First-principles data

We ran r²SCAN on TlNbF6 (space group R-3) and found that its nearest neighbours (Nb–F) is 1.91 Å and its nearest neighbours (Tl–F) is 2.81 Å.

When RbNp3O9 (space group P1) is calculated with r2SCAN+U, the nearest neighbours (Np–O) is 1.91 Å and the nearest neighbours (Rb–O) is 3.10 Å.